Computed values

Q: What does self-consistent HSE06 on r²SCAN+rVV10 geometries give for a capacitor stack at 0 V (film: wurtzite AlN (0001), both electrodes: B-terminated TiB2 (0001)) (idealized single-domain stack with sharp interfaces, film of 8 cation planes, its in-plane lattice imposed on TiB2 (AlB2 prototype)) (remark: the same calculation in HSE06 missed its lab check; a hybrid is unreliable in the metal)?
A: The electron Schottky barrier height with polarization pointing away from the interface is 2.30 eV, the Φn (P pointing toward the interface) is 3.43 eV, the Schottky barrier for holes ΦBp (P away from the contact) is 3.40 eV and the hole barrier height for polarization directed toward the interface is 2.27 eV.

Task: estimate the RPBE on r²SCAN+rVV10 geometries result for a P4mm PbTiO3(001) ferroelectric capacitor with RuO2-terminated SrRuO3(001) top and bottom electrodes in short circuit (film: 9 cation layers, termination: PbO, electrodes: SrRuO3 (cubic perovskite) strained to the film, model: abrupt single-domain) (remark: the same calculation in HSE06 missed its lab check; the film is so thin that its interfaces distort its middle; a band edge may be pinned at the Fermi level).
Answer: electron Schottky barrier height with polarization pointing away from the interface 0.74 eV, Φn (P pointing toward the interface) 0.17 eV, Schottky barrier for holes ΦBp (P away from the contact) 0.88 eV and hole barrier height for polarization directed toward the interface 1.45 eV

Q: What does RPBE on r²SCAN+rVV10 geometries give for tetragonal (P4mm) BaTiO3(001) sandwiched between short-circuited Rh(001) electrodes (16 cation planes thick, ending in TiO2 below and BaO above, fcc Rh strained to fit the film, abrupt single-domain model, polarized toward the top interface) (remark: the same calculation in HSE06 missed its lab check)?
A: The electron Schottky barrier height with polarization pointing away from the interface is 0.35 eV, the Φn (P pointing toward the interface) is 0.66 eV, the Schottky barrier for holes ΦBp (P away from the contact) is 1.56 eV and the hole barrier height for polarization directed toward the interface is 1.25 eV.

Q: What does PBEsol on r²SCAN+rVV10 geometries give for a shorted MIM capacitor with a wurtzite AlN(0001) dielectric and W(110) electrodes (12 cation monolayers, single-domain state, abrupt contacts to body-centred cubic W strained onto the film) (remark: the same calculation in HSE06 missed its lab check)?
A: The electron Schottky barrier height with polarization pointing away from the interface is 1.67 eV, the Φn (P pointing toward the interface) is 2.48 eV, the Schottky barrier for holes ΦBp (P away from the contact) is 2.56 eV and the hole barrier height for polarization directed toward the interface is 1.75 eV.

Q: What does RPBE on r²SCAN+rVV10 geometries give for a short-circuited TaN(111)/Al0.75Sc0.25N(0001)/TaN(111) capacitor with a wurtzite film and N-terminated electrodes (film thickness 8 cation planes, less abundant cation ordered in zigzag chains, rock-salt-structured TaN strained in-plane to match the film, atomically sharp interfaces, single-domain state) (remark: the same calculation in HSE06 missed its lab check; an electrode reconstructed)?
A: The electron Schottky barrier height with polarization pointing away from the interface is 1.63 eV, the Φn (P pointing toward the interface) is 2.02 eV, the Schottky barrier for holes ΦBp (P away from the contact) is 2.23 eV and the hole barrier height for polarization directed toward the interface is 1.84 eV.

Task: estimate the LDA on r²SCAN+rVV10 geometries result for tetragonal (P4mm) PbTiO3(001) sandwiched between short-circuited Pt(001) electrodes (17 cation planes thick, ending in PbO, fcc Pt strained to fit the film, abrupt single-domain model, with Sr in place of all the outermost cations at its top interface, polarized toward the top interface) (remark: the same calculation in HSE06 missed its lab check; carriers spilled into the film in r2SCAN+rVV10, so barriers and fields reflect a pinned band edge, not the interface).
Answer: electron Schottky barrier height with polarization pointing away from the interface 0.91 eV, Φn (P pointing toward the interface) -0.32 eV, Schottky barrier for holes ΦBp (P away from the contact) 0.67 eV and hole barrier height for polarization directed toward the interface 1.90 eV

Task: estimate the RPBE on r²SCAN+rVV10 geometries result for a short-circuited RhAl/BaTiO3/RhAl (001) heterostructure with Rh-terminated RhAl and with BaTiO3 in the tetragonal P4mm phase (tFE = 17 cation layers, BaO-terminated, RhAl (CsCl type) strained to the FE lattice, sharp interfaces, single domain) (remark: the same calculation in HSE06 missed its lab check; the electrode is strained by up to 5.7%).
Answer: electron Schottky barrier height with polarization pointing away from the interface 0.37 eV, Φn (P pointing toward the interface) 0.43 eV, Schottky barrier for holes ΦBp (P away from the contact) 1.54 eV and hole barrier height for polarization directed toward the interface 1.48 eV

Q: What does LDA on r²SCAN+rVV10 geometries give for a ferroelectric o-phase (Pca21) HfO2 (001) layer between two grounded Cu (111) contacts (8 cation layers thick, fcc Cu strained to match the film, abrupt interfaces, single domain, polarization referenced to cubic fluorite) (remark: the same calculation in HSE06 missed its lab check; the electrode is strained by up to 5.3%)?
A: The electron Schottky barrier height with polarization pointing away from the interface is 2.16 eV, the Φn (P pointing toward the interface) is 2.35 eV, the Schottky barrier for holes ΦBp (P away from the contact) is 2.18 eV and the hole barrier height for polarization directed toward the interface is 1.98 eV.